We ran r²SCAN on Li interstitial at the Ga-core Lomer dislocation in cubic gallium arsenide (GaAs) (space group F-43m) (Burgers vector 1/2⟨110⟩, line along ⟨110⟩, glide plane (001), core structure: 5/7 ring, one defect per 16.0 Å of line) (remark: the crystal between the cell's cores is strongly sheared) and found that its distance from Li to its nearest atom (at the core, charge +1) is 2.75 Å, its Löwdin charge of Li (at the core, charge +1) is 0.76 e, its distance of its best site from the core's centre (charge +1) is 0.8 Å and its excess Voronoi volume of its best site in the clean core (charge +1) is 9.4 %.
When NH2* on CO-precovered Rh(111), 9.9 CO nm⁻² (surface cell area 1.01 nm²) is calculated with rev-vdW-DF2, the net Bader charge on the adsorbate is -0.12 e, the work function change on adsorption is -0.38 eV and the highest harmonic wavenumber of the adsorbate is 3387 cm-1.
When an ordered monolayer of the sulfonic acid C6H6O3S (R-SO3H → RSO3* + H*, R = phenyl, H* on a surface anion) on pristine (110) surface of rutile SnO2 is calculated with r2SCAN+rVV10 on rev-vdW-DF2 geometries (remark: not checked against measurements; sensitive to the slab's thickness; a small difference, which magnifies errors; at one density or more, not every molecule is bonded to the surface), the reaction energy per added molecule (on going from 3.11 to 4.66 per nm², negative if favourable) is -1.1 eV.
We ran HSE06 on F_O-Mg_Al in rhombohedral LaAlO3 (lowest-energy configuration for each charge state) (remark: rough, as the host's stress is far from linear; the supercell may bias an open shell's anisotropy; not checked against measurements) and found that its lowest principal value of the elastic dipole (positive if it expands the crystal) (charge +1, Fermi level at the valence band top) is 3.1 eV, its middle principal value of the elastic dipole (positive if it expands the crystal) (charge +1, Fermi level at the valence band top) is 12.1 eV and its highest principal value of the elastic dipole (positive if it expands the crystal) (charge +1, Fermi level at the valence band top) is 13.9 eV.